{"compound": "amorphous Ga2O3", "system": "Ga atom (bonded to 5 O; to 6 O without the defect; 2.10 Å from the defect) at an O vacancy (charge +2; the missing O was bonded to 4 Ga; nearest metals Ga at 2.1 Å, Ga at 2.2 Å, Ga at 2.3 Å, Ga at 2.5 Å and Ga at 3.4 Å)", "method": "r²SCAN", "remark": "not checked against measurements; a learned potential made the glass; without the cell's charged background, about 0.2 eV higher per unit of positive charge; with the core hole its sign may differ", "initial-state Ga 1s binding-energy shift (relative to its element's mean in the defect-free film) [eV]": 0.34, "initial-state Ga 1s binding-energy shift (relative to the same atom without the defect) [eV]": 0.65}
{"compound": "Si-N bond breaking by 2 HF (aqueous, Si3N4 cluster model Si(NHSiH₃)F₂-NHSiH₃)", "system": "3 further explicit waters, etchant at 1 mol/L, its parts already together, associative path", "method": "ωB97M-V/SMD//B3LYP-D4", "remark": "this method missed its lab check; ωB97M-V's Si-N barriers are far below those from measured etch rates", "Gibbs energy barrier at 25 °C (largest rise from the reactants or any minimum reached first) [kJ/mol]": 43.0, "log10 of the Eyring rate per bond in s⁻¹ (25 °C, 1 mol/L of preassociated etchant)": 5.3}
{"compound": "a free-standing (110) film of 8 cation layers cut from monoclinic (P21/c) Hf0.5Zr0.5O2", "system": "Hf and Zr in alternate planes, with 3 NH3 taken up on each face per 38 Å² cell", "method": "r2SCAN+rVV10", "remark": "not checked against measurements; some molecules are loosely bound and turn easily; sensitive to the arrangement of H", "spacing between cation layers 1 and 2 (counted from the face with the higher vacuum level) [Å]": 1.439, "spacing between cation layers 2 and 3 (counted from the face with the higher vacuum level) [Å]": 2.150, "spacing between cation layers 3 and 4 (counted from the face with the higher vacuum level) [Å]": 1.492, "spacing between cation layers 4 and 5 (counted from the face with the higher vacuum level) [Å]": 2.126, "spacing between cation layers 5 and 6 (counted from the face with the higher vacuum level) [Å]": 1.491, "spacing between cation layers 6 and 7 (counted from the face with the higher vacuum level) [Å]": 2.148}
{"compound": "bare bixbyite Y2O3(111)", "system": "ligand transfer O* + CCl4 → O-CCl3* + Cl*, which hands Cl to a top Y atom (originally bonded to 5 O), 1.94 nm² cell", "method": "rev-vdW-DF2//r2SCAN+rVV10", "remark": "not checked against measurements; a lower path may exist; the ligand ends on another atom", "activation barrier (from the adsorbed state) [eV]": 0.46, "transition-state energy (relative to the separated reactants) [eV]": -0.40, "reverse barrier [eV]": 3.44, "overall barrier (largest rise from any state to a later one) [eV]": 0.46}
{"compound": "Nb(110) surface carrying 19.6 adsorbed fluorine atoms per nm², with no termination before adsorption", "system": "reaction HF(g) → F(surface) + 1/2 H2(g), 0.92 nm² cell", "method": "r2SCAN+rVV10", "remark": "this method missed its lab check; a rebuilt layer, which a real surface needn't reach", "mean reaction energy (from zero up to this coverage) [eV]": -1.85}
{"compound": "monoclinic hafnium oxide", "space_group": "P2₁/c", "system": "complex formed by a calcium atom occupying a hafnium lattice site and a nitrogen atom occupying an oxygen lattice site, charge +3, at a 3-fold site of O, C1 symmetry, local vibrational mode: the 2nd highest of 2", "method": "PBEsol at r2SCAN's lattice", "remark": "its lab check passed, but had no case like this; the structure may be metastable in r2SCAN; may lie within the host's longitudinal optical band", "harmonic wavenumber (96-site cell, one k-point) [cm-1]": 852}
{"compound": "surface reaction NH₃(ads) + I(ads) → NH₂(ads) + HI(ads) on Mo(321) bearing 6.3 preadsorbed I per nm²", "system": "1.11 nm² cell", "method": "r2SCAN+rVV10//rev-vdW-DF2", "remark": "not checked against measurements; an adsorbed state may be short-lived", "reaction energy (each species adsorbed separately) [eV]": 1.23}
{"compound": "low-cristobalite SiO₂ (101) facet terminated by single silanols at 4.9/nm²", "system": "O atom (in C9H24N3O3Zr; bonded to 2 O) of the adsorbed product of the step O-Zr(NEtMe)3* + O3 → O-Zr(NEtMe)2(NMeCHMe-OOOH)* (earlier: Zr(NEtMe)4 binds at O-H and loses NEtMe as HNEtMe), coverage 0.61 per nm²", "method": "HSE06 ΔSCF on r2SCAN+rVV10 geometries", "remark": "its lab check passed, but had no case like this; the product may have lower forms; less sure, as electrons probably drifted into a level that the hole pulls down", "core-level O 1s binding energy (from the vacuum level of the adsorbate-free surface, calibrated to one measured line) [eV]": 540.68, "core-level O 1s binding-energy shift (relative to the substrate's own line) [eV]": 2.73}
{"compound": "amorphous indium gallium zinc oxide with an atomic ratio of In:Ga:Zn = 1:3:2", "system": "Ga atom (with a share of the trapped electrons; neighbours O at 1.86, 1.90, 1.91 and 2.10 Å; nearest metal In at 2.74 Å; 1.76 Å from the defect) at an O vacancy (charge 0; the missing O was bonded to 1 In and 2 Ga; nearest metals Ga at 1.8 Å, In at 1.8 Å, Ga at 2.8 Å, Ga at 3.3 Å and Zn at 3.3 Å)", "method": "LAK ΔSCF on r2SCAN geometries", "remark": "not checked against measurements; a learned potential made the glass", "core-level Ga 2p binding-energy shift (relative to its element's mean in the defect-free film) [eV]": -0.66}
{"compound": "phosphorus replacing a dangling-bond germanium atom back-bonded to three germanium atoms close to the Ge(001)–HfO₂ interface", "system": "0.6 Å into the Ge from interface 2, the lower (001) face of Ge against HfO2", "method": "r²SCAN", "remark": "one site in one model; shallow levels aren't counted; includes a wider rearrangement of the stack", "stable charge across the gap of Ge [e]": 0.00}
{"compound": "amorphous Ga-Zn oxide (Ga:Zn = 1:5)", "system": "Zn atom (with a share of the trapped electrons; neighbours O at 1.95 and 2.13 Å; H at 1.64 Å; nearest metal Zn at 2.40 Å; 1.6 Å from the defect) at an O vacancy holding one H (charge -1; as H on metal; the missing O was bonded to 1 Ga and 3 Zn; nearest metals Zn at 1.6 Å, Zn at 2.2 Å, Zn at 2.2 Å, Ga at 2.3 Å and Zn at 3.3 Å)", "method": "r2SCAN ΔSCF", "remark": "not checked against measurements; a learned potential made the glass; it may ionize in a larger cell; metals trap two of the electrons, and in HSE06 such forms are almost never as stable as charge +1; without the cell's charged background, about 0.2 eV higher per unit of positive charge", "core-level Zn 2p binding-energy shift (relative to its element's mean in the defect-free film) [eV]": 0.19}
{"compound": "WF₆ adsorbed on tetragonal SrTiO₃(001) with a hydroxylated SrO termination carrying 3.3 OH shared between two Sr atoms and 3.3 lattice OH per square nanometre", "system": "coverage 0.83 per nm², intact", "method": "RPBE-D3//r2SCAN+rVV10", "remark": "not checked against measurements; the real surface's reconstruction is left out; the surface is metastable, as it has a lower form; a bond of the surface opens", "adsorption energy (negative if bound) [eV]": -2.37}
{"compound": "diamond cubic silicon", "space_group": "Fd3̄m", "system": "complex formed by substitutional indium and chromium in an interstitial position, charge 0, spin 5/2, about C3v symmetry, nucleus: Si with 4 Si at 2.35 to 2.42 Å and 1 Cr at 2.74 Å, 2.74 Å from the atom with the most spin, mean of 3 alike", "method": "HSE", "net spin on the atom (in its Voronoi cell) [electrons]": 0.055, "net s spin on the atom (in its PAW sphere) [electrons]": -0.002, "net p spin on the atom (in its PAW sphere) [electrons]": 0.006, "net d spin on the atom (in its PAW sphere) [electrons]": 0.005}
{"compound": "clean Ir(111)", "system": "ordered monolayer of the phosphonic acid C2H7O3P (R-PO(OH)2 → RPO3H* + ½ H2, R = ethyl)", "method": "BEEF-vdW on rev-vdW-DF2 geometries", "remark": "this kind of calculation missed its lab check", "packing density with the lowest energy per molecule (out of 3.93, 4.49 and 5.24) [molecules/nm²]": 3.93}
{"compound": "O interstitial (O_i) near the interface, m-ZrO₂(001) on a-SiO₂", "system": "3.6 Å into the monoclinic ZrO2 from interface 1, bonded to 1 O + 3 Zr at charge +2, bonded to 3 Zr at charge -2, Fermi level at the VBM of monoclinic ZrO2, against O2 molecules", "method": "HISS", "remark": "one site in one model; includes a wider rearrangement of the stack; the defect moves or rebonds away from this site; its depth differs with its charge; not checked against measurements", "formation energy (charge -2) [eV]": 6.06}
{"compound": "the reaction CH2CH* → CH2C* + H* on Al-terminated Ni2Al3(10-11)", "method": "optB88-vdW//rev-vdW-DF2", "remark": "not checked against measurements", "reaction energy (each species adsorbed separately) [eV]": -0.32}
{"compound": "4H-silicon carbide", "system": "complex formed by a fluorine atom occupying a carbon lattice site and a scandium atom occupying a silicon lattice site, 4H polytype, charge +1, spin 1/2, on the hexagonal site of C and the quasi-cubic site of Si, about Cs symmetry, nucleus: Sc with 4 C at 2.08 to 2.94 Å and 1 F at 2.12 Å, part of the defect, 3.0 Å from the atom with the most spin", "method": "r2SCAN on HSE06 geometries", "remark": "not checked against measurements", "quadrupole coupling eQVzz/h of ⁴⁵Sc [MHz]": -15.1}
{"compound": "a-InGaO (In:Ga = 3:1)", "system": "In atom (bonded to 5 O; 3.56 Å from the defect) at interstitial H (charge +1; as a hydroxyl; nearest metals In at 2.4 Å, In at 2.6 Å, In at 2.6 Å, In at 2.8 Å and In at 2.9 Å)", "method": "r²SCAN", "remark": "not checked against measurements; a learned potential made the glass; without the cell's charged background, about 0.2 eV higher per unit of positive charge; with the core hole its sign may differ", "initial-state In 1s binding-energy shift (relative to its element's mean in the defect-free film) [eV]": 0.27, "initial-state In 1s binding-energy shift (relative to the same atom without the defect) [eV]": 0.10}
{"compound": "reaction Ni(dmap)2(g) + 1/2 [Al(N(CH3)2)3]2(g) → Ni(s) + Al(N(CH3)2)2(dmap)(g) + Hdmap(g) + CH3NCH2(g)", "system": "Hdmap: 1-dimethylamino-2-propanol, dmap: 1-dimethylamino-2-propoxide", "method": "RPBE//rev-vdW-DF2", "remark": "this method missed its lab check, putting depositions too far uphill", "electronic reaction energy [eV]": -0.74, "reaction free energy with each gas at 1 bar (200 °C) [eV]": -2.35, "reaction free energy with each gas at 1 bar (300 °C) [eV]": -2.66, "reaction free energy with each gas at 1 bar (400 °C) [eV]": -2.97}
{"compound": "magnesium cadmium telluride Mg₃CdTe₄", "space_group": "P4̄3m", "system": "titanium atom occupying a magnesium lattice site, an ordered alloy", "method": "DD-RSH-CAM", "remark": "this method missed its lab check", "highest stable charge [e]": 1, "lowest stable charge [e]": 0.00}
{"compound": "wurtzite AlN", "space_group": "P63mc", "system": "O on N's site next to Ti on Al's site, charge -1, spin 3/2, about C1 symmetry", "method": "r2SCAN on HSE06 geometries", "net spin on all the Al atoms [electrons]": 0.56, "net spin on all the N atoms [electrons]": 0.44, "net spin on all the O atoms [electrons]": 0.13, "net spin on all the Ti atoms [electrons]": 1.87}
{"compound": "Mo substituting for Cu at the (112)[1-10] symmetric tilt grain boundary in θ-CuAl2", "system": "1.21 solute atoms per nm²", "method": "PBEsol + Landauer transport", "remark": "the same calculation in r2SCAN missed its lab check on pure metals' clean boundaries; may include another fault beside the boundary; a lower structure may exist; may not be converged", "specific resistance added to the clean boundary's [fΩ m²]": 0.325, "specific resistance [fΩ m²]": 0.841, "mean electron reflection probability [%]": 46.4, "Landauer conductance per area [×10¹⁵ S/m²]": 0.5514}
{"compound": "sodium chloride", "space_group": "Fm3̄m", "system": "in tension along [100], other stresses relaxed", "method": "r²SCAN", "distance between the Na-Cl neighbours that the load stretches most (at 0% tensile strain) [Å]": 2.799, "distance between the Na-Cl neighbours that the load stretches most (at 1% tensile strain) [Å]": 2.827, "distance between the Na-Cl neighbours that the load stretches most (at 2.5% tensile strain) [Å]": 2.869, "distance between the Na-Cl neighbours that the load stretches most (at 5% tensile strain) [Å]": 2.939, "distance between the Na-Cl neighbours that the load stretches most (at 7.5% tensile strain) [Å]": 3.009, "distance between the Na-Cl neighbours that the load stretches most (at 8.1% tensile strain) [Å]": 3.026}
{"compound": "HfF₄(100) surface", "system": "ligand transfer F* + BCl3 → Cl* + BFCl2, which hands Cl to a top Hf atom (originally bonded to 6 F; already with 2 Cl in place of as many F), 1.52 nm² cell", "method": "RPBE//r2SCAN+rVV10", "remark": "not checked against measurements", "adsorption energy before reaction (negative if bound) [eV]": 0.25}
{"compound": "monoclinic β-Ga₂O₃ (C2/m) with 1.67% of the Ga atoms replaced by As (6.3×10²⁰ cm⁻³)", "system": "periodic array of neutral dopants, site beside 6 O, at the undoped r2SCAN lattice, site symmetry m, no spin-orbit coupling", "method": "LAK on r2SCAN geometries", "remark": "not checked against measurements; another form is close in energy, and other methods may prefer it", "theoretical mean energy of the impurity band in the gap (above the valence band edge) [eV]": 1.68, "theoretical bottom of the impurity band in the gap (above the valence band edge) [eV]": 1.63, "theoretical top of the impurity band in the gap (above the valence band edge) [eV]": 1.70, "filling of the impurity band in the gap [%]": 100, "share on As of the impurity band in the gap [%]": 29, "share on As's neighbors of the impurity band in the gap [%]": 57}
{"compound": "Ni monomer at an A step (square microfacet) on Ti(0001)", "method": "GGA-PBEsol", "remark": "the program warned about an electronic state", "energy at the step's foot relative to the terrace [eV]": -0.526}
{"compound": "a-GaZnO (Ga:Zn = 1:2)", "system": "Zn atom (bonded to 4 O; 3.57 Å from the defect) at an O vacancy (charge 0; the missing O was bonded to 1 Ga and 2 Zn; nearest metals Zn at 1.3 Å, Ga at 1.6 Å, Zn at 1.7 Å, Zn at 3.4 Å and Ga at 3.5 Å)", "method": "r²SCAN", "remark": "not checked against measurements; a learned potential made the glass; with the core hole its sign may differ", "initial-state Zn 1s binding-energy shift (relative to its element's mean in the defect-free film) [eV]": -0.42, "initial-state Zn 1s binding-energy shift (relative to the same atom without the defect) [eV]": -0.26}
{"compound": "V_O + H near the interface of a-HfO₂ on a-SiO₂", "system": "2.0 Å into the amorphous HfO2 from interface 1", "method": "TASK", "remark": "one site in one model; a metastable level in HSE06; the glass itself may hold the carrier; the same calculation in HSE06 missed its lab check", "transition level above valence band of amorphous HfO2 (+1/0) [eV]": 4.77}
{"compound": "bare NiSi(010), in the setting Pnma, whose b is the shortest axis", "system": "N atom (bonded to H, C and Si, and to Si of the surface) of intact adsorbed SiH2(NHtBu)2, coverage 0.44 per nm²", "method": "RPBE ΔSCF on r2SCAN+rVV10 geometries", "remark": "not checked against measurements; the thin slab distorts; the surface is metastable, as it has a lower form", "core-level N 1s binding-energy shift (relative to N bonded to H, C and Si in gaseous SiH2(NHtBu)2, after adding the adsorbate-free surface's work function) [eV]": 0.44}
{"compound": "a-GaZnO (Ga:Zn = 1:1)", "system": "Ga atom (bonded to 4 O; 1.73 Å from the defect) at an O vacancy (charge +2; the missing O was bonded to 2 Ga and 1 Zn; nearest metals Ga at 1.7 Å, Ga at 2.0 Å, Zn at 2.3 Å, Ga at 2.6 Å and Ga at 2.7 Å)", "method": "LAK on r2SCAN geometries", "remark": "such values missed their lab check; a learned potential made the glass", "quadrupole coupling C_Q of ⁷¹Ga [MHz]": 16.5}
{"compound": "Si–H bond scission by OH⁻(aq) in the SiGe model cluster SiH(GeH₃)F–H", "system": "3 further explicit waters, etchant at 1 mol/L, associative path", "method": "ωB97M-V/SMD//B3LYP-D4", "remark": "this method missed its lab check; rough, as its top isn't a saddle", "gas-phase electronic part of the Gibbs energy barrier at 25 °C [kJ/mol]": 64.8, "continuum solvation part of the Gibbs energy barrier at 25 °C [kJ/mol]": 3.3, "zero-point part of the Gibbs energy barrier at 25 °C [kJ/mol]": -19.3, "thermal enthalpy part of the Gibbs energy barrier at 25 °C [kJ/mol]": 0.9, "entropic (-TΔS) part of the Gibbs energy barrier at 25 °C [kJ/mol]": -5.1}
{"compound": "zinc-blende ZnSe", "space_group": "F-43m", "system": "Bi on Zn's site", "method": "DD-RSH-CAM", "remark": "a lower state may be missing", "emission width at 300 K (hole capture at charge 0) [eV]": 0.40}